Computed values

Formula  System  Method  Remark  in-plane IR intensity per cell (x + y) [km/mol]
a-SiO2 (4.1 OH/nm²)  band of the twist of CH2 bonded to C and Si (mixed with the rock of CH3 bonded to C; the higher in wavenumber of 2 such; one mode per cell) at the reacting site after the step O-H* + O-Si(nPr)Cl2* → (O)2Si(nPr)Cl* + HCl (earlier: Si(nPr)Cl3 binds at O-H and loses Cl as HCl), 1.5 nm² surface cell  PBEsol  not checked against measurements; one small patch, and a learned potential made the glass; the product may have lower forms; rough, from few k-points  0.3